Calculated properties

compound	symmetry	theory	result
manganese(III) arsenate	Cc	r2SCAN+U shifted to the HSE06 gap	n(589 nm) nearly ⊥ ab 2.05; n (E ∥ b, λ = 589 nm) 2.08; index of refraction at 589 nm along a principal axis tilted 6° from a 2.42
KSr2PuO5 (potassium strontium plutonium oxide)	Immm	r2SCAN shifted to the HSE06 gap	refractive index n_a at 589 nm 1.87; n (E ∥ b, λ = 589 nm) 1.87; refractive index n_c at 589 nm 1.97
KLa5C2Cl10	P21/c	r2SCAN+rVV10 shifted to the HSE06 gap	refractive index at 56° from [001] at a wavelength of 589 nm 2.13; index of refraction at 589 nm along a principal axis tilted 27° from a 2.14; n (E ∥ b, λ = 589 nm) 2.49
C6H7NO2	P-1	r2SCAN+rVV10 shifted to the HSE06 gap	refractive index at 589 nm nearly normal to the ac plane 1.54; index of refraction at 589 nm along a principal axis tilted 14° from a 1.84; refractive index at 9° from [001] at a wavelength of 589 nm 1.85
RbPa2Br8	P-1	r2SCAN+rVV10 shifted to the HSE06 gap	index of refraction at 589 nm along a principal axis tilted 21° from a 1.52; principal refractive index at 589 nm (44° from b) 1.84; refractive index at 27° from [001] at a wavelength of 589 nm 2.04
Mg2CoF6 (magnesium cobalt fluoride)	R3	r2SCAN+U shifted to the HSE06 gap	index of refraction at 589 nm for light polarized perpendicular to the c-axis 1.42; refractive index n_c at 589 nm 1.41
Nd(OH)Se	P21/m	r2SCAN shifted to the HSE06 gap	refractive index at 589 nm normal to the ab plane 2.20; n (E ∥ b, λ = 589 nm) 2.25; refractive index n_a at 589 nm 2.54
K2TcOCl5	Pnma	r2SCAN+rVV10 shifted to the HSE06 gap	refractive index n_a at 589 nm 1.97; n (E ∥ b, λ = 589 nm) 1.96; refractive index n_c at 589 nm 1.96